Computed values

We ran HSE on YNiHgSn2 (No. 119) and found that its density of electronic states g(E) within roughly 0.2 eV on either side of the Fermi level is 0.203 states/eV per atom.
We ran r2SCAN+rVV10 on YFe2P2 (I4/mmm) and found that its density of electronic states g(E) within roughly 0.2 eV on either side of the Fermi level is 0.367 states/eV per atom.
When VIrPd (No. 194) is calculated with LDA, the density of electronic states g(E) within roughly 0.2 eV on either side of the Fermi level is 1.212 states/eV per atom.
We ran MS0 on Rb2PdF5 (No. 123) and found that its density of electronic states g(E) within roughly 0.2 eV on either side of the Fermi level is 0.066 states/eV per atom.
We ran LAK on YCo3B2 (No. 191) (10 GPa) and found that its density of electronic states g(E) within roughly 0.2 eV on either side of the Fermi level is 0.483 states/eV per atom.
When W3V (No. 225) is calculated with LDA, the density of electronic states g(E) within roughly 0.2 eV on either side of the Fermi level is 0.425 states/eV per atom, the mean Fermi velocity ⟨vF⟩ is 7.553 10⁵ m/s, the Drude ħω_p (rms average over x, y and z) is 7.471 eV and the ρ0λ averaged over transport directions is 8.053 10⁻¹⁶ Ω m².
When C54 TiGe2 (No. 70) (+1% (001) biaxial strain, out-of-plane dimension fixed) is calculated with HSE, the density of electronic states g(E) within roughly 0.2 eV on either side of the Fermi level is 0.272 states/eV per atom, the E_strained − E_unstrained is 2.216 meV per atom and the avg. in-plane stress (+ = tension) is 2.314 GPa.
We ran HSE on W4VN5 (P-6m2) and found that its density of electronic states g(E) within roughly 0.2 eV on either side of the Fermi level is 0.337 states/eV per atom.
We ran mBEEF on Hf4Nb4InGa (No. 65) and found that its density of electronic states g(E) within roughly 0.2 eV on either side of the Fermi level is 0.906 states/eV per atom.
When HfTiS2Se2 (No. 12) is calculated with rVV10, the density of electronic states g(E) within roughly 0.2 eV on either side of the Fermi level is 0.124 states/eV per atom, the arithmetic mean of the Voigt and Reuss shear moduli is 24.84 GPa, the isotropic Young's modulus in the Voigt–Reuss–Hill (VRH) scheme is 61.32 GPa and the polycrystalline Poisson's ratio ν (Hill average) is 0.234.
We ran r²SCAN on TaAuAl (I4mm) and found that its density of electronic states g(E) within roughly 0.2 eV on either side of the Fermi level is 0.504 states/eV per atom, its mean Fermi velocity ⟨vF⟩ is 4.321 10⁵ m/s, its Drude ħω_p (rms average over x, y and z) is 4.336 eV, its Drude ħω_p (ab-plane component) is 4.802 eV, its ωp ∥ c is 3.206 eV and its ρ0λ averaged over transport directions is 13.02 10⁻¹⁶ Ω m².
When L12 PtPd3 (-3% (001) biaxial strain, out-of-plane dimension fixed) is calculated with MS-B86bl, the density of electronic states g(E) within roughly 0.2 eV on either side of the Fermi level is 1.625 states/eV per atom, the E_strained − E_unstrained is 41.90 meV per atom and the avg. in-plane stress (+ = tension) is -16.70 GPa.
We ran optPBE-vdW on Sr2Li2SiGe (No. 99) and found that its density of electronic states g(E) within roughly 0.2 eV on either side of the Fermi level is 0.659 states/eV per atom.
When HfMoSi2C4 (No. 156) is calculated with WC, the density of electronic states g(E) within roughly 0.2 eV on either side of the Fermi level is 0.371 states/eV per atom.
We ran HSE on Ba2Al3Sn (No. 25) and found that its density of electronic states g(E) within roughly 0.2 eV on either side of the Fermi level is 0.381 states/eV per atom.
We ran LDA on MgZn6In (No. 187) (lattice fixed to that of MgCu6In) and found that its density of electronic states g(E) within roughly 0.2 eV on either side of the Fermi level is 0.268 states/eV per atom.
When Ti2Bi (I4/mmm) is calculated with MS0, the density of electronic states g(E) within roughly 0.2 eV on either side of the Fermi level is 1.039 states/eV per atom.
We ran r²SCAN on ZrNbRe2 (No. 123) (strained +1.12% in shear between [100] and [001]) and found that its density of electronic states g(E) within roughly 0.2 eV on either side of the Fermi level is 0.572 states/eV per atom, its mean Fermi velocity ⟨vF⟩ is 5.533 10⁵ m/s, its E_strained − E_unstrained is 0.623 meV per atom and its shearing stress (τ) is 1.077 GPa.
We ran LAK on NbMn (No. 221) and found that its density of electronic states g(E) within roughly 0.2 eV on either side of the Fermi level is 0.274 states/eV per atom and its mean Fermi velocity ⟨vF⟩ is 6.792 10⁵ m/s.
When LiSnP (No. 186) is calculated with r²SCAN, the density of electronic states g(E) within roughly 0.2 eV on either side of the Fermi level is 0.269 states/eV per atom.
When BSi2Sb (No. 122) is calculated with r2SCAN+rVV10, the density of electronic states g(E) within roughly 0.2 eV on either side of the Fermi level is 0.047 states/eV per atom.
We ran r²SCAN on TiNb2Mo3 (No. 35) (+3.6% (100) biaxial strain, out-of-plane dimension fixed) and found that its density of electronic states g(E) within roughly 0.2 eV on either side of the Fermi level is 1.065 states/eV per atom, its E_strained − E_unstrained is 54.23 meV per atom and its avg. in-plane stress (+ = tension) is 13.23 GPa.
We ran HSE on ZrNbCSn (No. 164) and found that its density of electronic states g(E) within roughly 0.2 eV on either side of the Fermi level is 0.285 states/eV per atom.
When AuSn2 (No. 166) (strained +1.5% in shear between [11-20] and [0001]) is calculated with SOGGA, the density of electronic states g(E) within roughly 0.2 eV on either side of the Fermi level is 0.492 states/eV per atom, the mean Fermi velocity ⟨vF⟩ is 9.598 10⁵ m/s, the E_strained − E_unstrained is 0.294 meV per atom and the shearing stress (τ) is 0.202 GPa.
When VWP2 (No. 44) is calculated with r²SCAN, the density of electronic states g(E) within roughly 0.2 eV on either side of the Fermi level is 0.482 states/eV per atom, the mean Fermi velocity ⟨vF⟩ is 4.090 10⁵ m/s, the Drude ħω_p (rms average over x, y and z) is 4.139 eV and the ρ0λ averaged over transport directions is 13.12 10⁻¹⁶ Ω m².
When Fe2Ga2Ge (No. 164) is calculated with LDA (remark: not the ground state), the density of electronic states g(E) within roughly 0.2 eV on either side of the Fermi level is 0.953 states/eV per atom, the spin polarisation near the Fermi level is -68.21 % and the largest local spin magnetic moment μ_spin is 1.572 μ_B.
We ran HISS on VNi (No. 123) and found that its density of electronic states g(E) within roughly 0.2 eV on either side of the Fermi level is 0.552 states/eV per atom, its mean Fermi velocity ⟨vF⟩ is 5.755 10⁵ m/s, its arithmetic mean of the Voigt and Reuss shear moduli is 96.83 GPa, its isotropic Young's modulus in the Voigt–Reuss–Hill (VRH) scheme is 255.7 GPa, its elastic stiffness coefficient c11 is 473.5 GPa and its elastic stiffness coefficient c12 is 88.63 GPa.
We ran GGA-PBEsol on Ru5Pt3 (No. 187) and found that its density of electronic states g(E) within roughly 0.2 eV on either side of the Fermi level is 1.093 states/eV per atom, its arithmetic mean of the Voigt and Reuss shear moduli is 104.4 GPa, its isotropic Young's modulus in the Voigt–Reuss–Hill (VRH) scheme is 282.1 GPa, its elastic stiffness coefficient c11 is 552.1 GPa, its elastic stiffness coefficient c12 is 208.3 GPa and its elastic stiffness coefficient c13 is 203.9 GPa.
We ran PBEsol+D3 on LuAl2Si2 (No. 164) ((0001) biaxial strain, ε = +0.8%) and found that its density of electronic states g(E) within roughly 0.2 eV on either side of the Fermi level is 0.280 states/eV per atom, its E_strained − E_unstrained is 1.002 meV per atom and its avg. in-plane stress (+ = tension) is 1.235 GPa.
We ran r²SCAN on alpha-Sn (uniaxially strained by +0.8% along [001]) and found that its density of electronic states g(E) within roughly 0.2 eV on either side of the Fermi level is 0.032 states/eV per atom, its E_strained − E_unstrained is 0.331 meV per atom and its σ (uniaxial, tension positive) is 0.364 GPa.
When Ti3TaC (Pm-3m) is calculated with vdW-DF-cx, the density of electronic states g(E) within roughly 0.2 eV on either side of the Fermi level is 0.966 states/eV per atom.
We ran PBEsol+SOC on CoCu2 (No. 12) (lattice fixed to that of IrCu2) and found that its density of electronic states g(E) within roughly 0.2 eV on either side of the Fermi level is 1.040 states/eV per atom, its largest local spin magnetic moment μ_spin is 1.667 μ_B and its largest orbital moment magnitude on any atom is 0.122 μ_B.